First-principles data

Compound; Space group; System; Functional; Remark; Result
Sr3Bi2Al2O3; P-62c; -; r2SCANh; -; "calculated minimum direct band gap 2.10 eV; calculated E_gap with SO coupling 1.63 eV; mass density 5.22 g/cm³; E_hull (compound itself excluded from the hull) 45 meV/atom"
Rb2GaAlF6; Fm-3m; -; HSE06 hybrid DFT; -; "calculated minimum direct band gap 6.07 eV; calculated E_gap with SO coupling 5.89 eV"
Sc2SbS; Pnma; -; r2SCAN meta-GGA; -; cell volume per atom 22.1 Å3/atom
(001)-oriented Cs3Pd6Se8 surface; Amm2; slab: large; RPBE; relaxed again to a c axis 10% longer than its try's; "DFT-RPBE OH adsorption energy 1.10 eV; DFT-RPBE OOH adsorption energy 4.32 eV; E_ads(OH) − E_ads(OOH) (RPBE) -3.21 eV"